Task: estimate the ωB97M-V//ωB97X-D3(BJ) result for gaseous ScF (name: scandium monofluoride) (remark: not checked against measurements; spin-contaminated; not a one-electron transition, so may not be a spectrum's first strong band).
Answer: vertical ionization energy 6.46 eV

Q: What does ωB97M-V//r2SCAN+rVV10 give for the reaction Mg* + Hdmae(g) → Mg(dmae)* + H* (on O) (dmae = 2-dimethylaminoethoxide) at a top Mg atom (originally bonded to 5 O) on MgO (100) surface, no adsorbates (1.41 nm^2 surface supercell) (remark: not checked against measurements)?
A: The reaction energy of the ligand's uptake is -1.05 eV.

Task: estimate the r2SCAN on r2SCAN+rVV10 geometries result for an M-phase (P21/c) Hf0.5Zr0.5O2 (-101) film with 8 layers of metal ions and vacuum on both sides (alternating Hf and Zr planes, bare surfaces) (remark: not checked against measurements).
Answer: surface energy (mean of both faces) 1.53 J/m2, energy relative to the bulk monoclinic (P21/c) phase 417.6 meV per cation and magnitude of the difference between its faces' vacuum levels 0.00 eV

Task: estimate the harmonic transition-state theory on RPBE//rev-vdW-DF2 result for the surface reaction CH3CO(ads) + O(ads) → CH2CO(ads) + OH(ads) on Ir(111) (remark: the barrier may be too low, as DFT didn't follow the whole path).
Answer: log10 of the forward rate constant in s⁻¹ (200 °C, per site at unit coverages) -1.9, log10 of the forward rate constant in s⁻¹ (300 °C, per site at unit coverages) 0.5, log10 of the forward rate constant in s⁻¹ (400 °C, per site at unit coverages) 2.2 and log10 of the backward rate constant in s⁻¹ (300 °C, per site at unit coverages) 7.3

Q: What does RPBE give for the fcc Cu(111) / L12 Al3Lu(111) junction (lower crystal first, 16:3 ratio of surface cells, max. strain 0.4%, 30° between close-packed directions of adjacent crystals) (remark: the same calculation in r2SCAN missed its lab check; an idealized interface)?
A: The work of adhesion (between the lower Cu and the upper Al3Lu) is 1.99 J/m².

Task: estimate the dielectric-dependent range-separated hybrid r2SCAN result for substitutional In on the W site in freestanding 2H-WSe2 monolayer (remark: such values missed their lab check).
Answer: transition level above valence band (+1/0) 0.32 eV, transition level below conduction band (+1/0) 2.25 eV, transition level relative to the vacuum level (+1/0) -5.44 eV, transition level above valence band (0/-1) 1.47 eV, transition level below conduction band (0/-1) 1.11 eV and transition level relative to the vacuum level (0/-1) -4.30 eV

Q: What does LAK with a full core hole on r2SCAN geometries give for an O atom (neighbours Ga at 1.84 Å (which has 4 O), Ga at 1.93 Å (5 O), Zn at 2.04 Å (5 O)) in amorphous phase of In-Ga-Zn-O with 1:3:2 cation stoichiometry (undefected host, quenched structure no. 1, broadening width 1 eV, energies corrected to reproduce the experimental peak in ZnO) (remark: such values missed their lab check; a learned potential made the glass)?
A: The onset of the O K-edge absorption (where the cross-section reaches 0.25 Mb) is 531.88 eV, the centroid of the O K-edge absorption (over 528 to 548 eV) is 538.80 eV, the peak energy of the O K-edge absorption (1st of 5 peaks) is 533.6 eV, the peak energy of the O K-edge absorption (2nd of 5 peaks) is 535.8 eV, the peak energy of the O K-edge absorption (3rd of 5 peaks) is 537.6 eV and the peak energy of the O K-edge absorption (4th of 5 peaks) is 539.5 eV.

Q: What does ωB97M-V//ωB97X-D3(BJ) give for gaseous Mn(EtCp)2⁺ (cation of: bis(ethylcyclopentadienyl)manganese)?
A: The ground-state spin multiplicity is 3.

Task: estimate the PBEsol result for the band of the Si-H stretch of SiH bonded to three Si (2 modes per cell) at the reacting site after the step Si2H6(g) → SiH3* + SiH3* (at two bonded surface atoms (bare Ge and bare Ge)) on otherwise hydrogen-covered silicon (110) face (supercell cross-section 1.3 nm²) (remark: not checked against measurements; the product may have lower forms; rough, from few k-points).
Answer: infrared intensity (per cell, summed over both in-plane directions) 230 km/mol

Q: What does optB88-vdW//r2SCAN+rVV10 give for MoO2Cl2 adsorbed on a full inhibitor layer of butylphosphonic acid (bound by BuPO3H2 + OH* → PC4H10O3* + H2O; 3.3 per nm²) on amorphous HfO2 with 6.7 OH per nm² (1.19 nm² cell) (remark: not checked against measurements; includes a rearrangement of the surface; one patch of a glass that a learned potential made; the reference layer relaxed to a lower form)?
A: The molecular adsorption energy (negative if bound) is -0.77 eV.

Task: estimate the B2GP-PLYP-D3(BJ)//ωB97X-D3(BJ) result for dissociative electron attachment to gas-phase (CF3)2CO forming CF3⁻ and CF3CO (parent molecule: hexafluoroacetone) (remark: not checked against measurements).
Answer: thermochemical threshold energy at 0 K 1.71 eV

Task: estimate the CCSD(T)//ωB97X-D3(BJ) result for the gas-phase dissociative electron attachment e⁻ + SnBr → Sn + Br⁻ (remark: not checked against measurements; an atom's spin-orbit lowering may be too small).
Answer: thermochemical threshold energy at 0 K 0.02 eV

Task: estimate the r2SCAN+rVV10 result for Mg/Si co-substituted wurtzite AlN with cation-site fractions of 12.5% Mg and 12.5% Si (zero stress, one Al36Mg6Si6N48 special quasirandom structure (SQS)).
Answer: effective coordination number of Al 3.9, mean bond length of Al 1.884 Å, effective coordination number of Si 3.9, mean bond length of Si 1.774 Å, effective coordination number of Mg 3.9 and mean bond length of Mg 2.027 Å

Task: estimate the optB88-vdW//rev-vdW-DF2 result for CHOH* → COH* + H* on Ru(10-15) (remark: the same calculation in rev-vdW-DF2 missed its lab check).
Answer: activation barrier from the adsorbed reactant 0.41 eV

Q: What does r2SCAN give for Cr_Si in β-Si3N4 (ground-state configuration in each charge state) (remark: not checked against measurements)?
A: The relaxation volume (charge -1, Fermi level at the valence band top) is 7.6 Å³ and the relaxation volume (charge -1, Fermi level at the conduction band bottom) is 5.3 Å³.

Q: What does r2SCAN+rVV10 give for charge-compensated Y-doped tetragonal Hf0.5Zr0.5O2 (P42/nmc) with Y on 6.25% of cation sites and vacancies on 1.56% of O sites (on a (111) polar-phase template at +2% epitaxial strain, in its own energetically favored orientation, one Hf15Zr15Y2O63 quasirandom configuration) (remark: the tetragonal cell is distorted, and is tetragonal only on average)?
A: The mean Born effective charge of Y is 3.96 e, the mean Born effective charge of Hf is 5.18 e, the mean Born effective charge of Zr is 5.32 e and the mean Born effective charge of O is -2.63 e.